Calculated properties

According to DFT-r2SCAN, monoclinic LiTlCdO3 (No. 12) has an atomic volume of 12.4 Å³ per atom.
At the DFT-HSE06 level, hexagonal CaIn2P2 (No. 194) shows a calculated bandgap energy of 1.12 eV.
At the r2SCAN+rVV10 level, trigonal Sn4Sb5Te3 (No. 164) shows a width of the hyperbolic energy window of 0.00 eV, a chroma in the L*a*b* color space of 1, a L* colour parameter of 93, a CIELAB a* of 0.00, a colour coordinate b* of 1 and a smallest principal plasma frequency ħω_p of 3.87 eV.
At the DFT (LDA) level, ThAsS (P4/nmm) shows a magnetic moment of 0.00 μB per atom.
According to DFT-r2SCAN, CsPd2Si2 (I4/mmm) has an E_form of -0.35 eV per atom.
According to r2SCAN+rVV10, Na2Cu2S2Br (R-3m) has a width of the transparency window above the lowest plasmon of 0.43 eV, a width of the hyperbolic energy window of 0.52 eV, a chroma in the L*a*b* color space of 6, a L* colour parameter of 37, a CIELAB a* of 5 and a colour coordinate b* of -4.
According to optB86b-vdW, (HF)4(NO2F) (P1) has a magnetic moment of 0.00 μB per atom.
According to DFT-r2SCAN, rhombohedral LiSbN2 (No. 166) has a magnetic moment of 0.00 μB per atom.